DFT results

NaLi7F8 (Fm-3m)
functional: mBJ
remark: doubtful
directionally averaged hole effective mass (harmonic mean): 3.443 m₀

monoclinic KH2N (P21/m)
functional: DFT-PBE
remark: doubtful
directionally averaged hole effective mass (harmonic mean): 1.398 m₀

Sb₂OS₂ (C2/m, no. 12)
functional: r²SCAN+D3(BJ)
directionally averaged hole effective mass (harmonic mean): 1.413 m₀

Mg₄Zn₃HgSe₂Te₆ (Cm, no. 8)
functional: PBEsol+D3(BJ)
directionally averaged hole effective mass (harmonic mean): 0.593 m₀

Mg₆As₂BiSb (Fmm2, no. 42)
functional: SCAN
remark: doubtful
directionally averaged hole effective mass (harmonic mean): 0.390 m₀

Mg2CdPbF8 (I4/mmm)
functional: DFT-PBE
directionally averaged hole effective mass (harmonic mean): 2.608 m₀

WAsBr (P6₃mc, no. 186)
functional: DFT (LDA)
directionally averaged hole effective mass (harmonic mean): 1.194 m₀

Sc₂Ge₂Se₃S₂ (P3̄m1, no. 164)
functional: DFT (LDA)
directionally averaged hole effective mass (harmonic mean): 0.771 m₀

SnGeS2 (Pmc21), sheet, 3 layers
functional: rev-vdW-DF2
directionally averaged hole effective mass (harmonic mean): 0.417 m₀

In₄TeSeS₂ (Cm, no. 8), free-standing 2D crystal, 2 monolayers
functional: PBE+D3(BJ)
directionally averaged hole effective mass (harmonic mean): 2.382 m₀

CsRbCl2 (P4/mmm)
functional: PBE+D3(BJ)
remark: doubtful
directionally averaged hole effective mass (harmonic mean): 1.558 m₀

As₂S₃ (Pnma, no. 62)
functional: DFT (LDA)
remark: doubtful
directionally averaged hole effective mass (harmonic mean): 0.996 m₀